SrNi2Ga9 [P6/mmm], Cd substituting for Ga (2-fold site), 1 in 18; DFT-r2SCAN; lattice constant a: 7.922 Å; lattice constant c: 3.918 Å; change in volume per atom: 1.867 %